compound  functional  remark  BDE at 298 K [kJ/mol]
gas-phase reaction YCp2(NH2) → YCp2 + NH2  r2SCAN-D4//PBE0-D3(BJ)  not checked against measurements  404.8